According to r²SCAN+rVV10, the neutral Sr vacancy (site 2 of 2) in Sr$_{4}$HfCoO$_{8}$ (space group Cmmm, #65) (28-atom cell, chemical potentials of the pure elements) (remark: doubtful: it includes the strain energy of another functional's geometry) has a formation energy of 8.75 eV.

According to r²SCAN, the neutral S vacancy (next to 1 Be and 3 Zn) in Be$_{2}$Zn$_{3}$S$_{3}$Se$_{2}$ (space group R3m, #160) (40-atom cell, chemical potentials of the pure elements) has a formation energy of 4.22 eV.